{"compound": "hexagonal RbK₅AsBi", "space_group": "P6̄m2, no. 187", "method": "r²SCAN", "alloy formation enthalpy from the P6̄m2 parent compounds K₆AsBi and Rb₆AsBi [meV/atom]": 19.31}
{"compound": "Rb5KAsBi", "space_group": "P3m1", "method": "HSE06", "alloy formation enthalpy from the P6̄m2 parent compounds K₆AsBi and Rb₆AsBi [meV/atom]": 6.549}